Computed values

formula & symmetry & system & functional & IP [eV] \\
\hline
SrAg2Te2 (strontium silver telluride) & #164 & (11-20) slab, thickness t = 6.9 Å & DFT-HSE06 & 4.8 \\
CaO3 (calcium oxide) & - & thin film exposing the (010) face, film thickness ~9 Å & DFT-HSE06 & 6.2 \\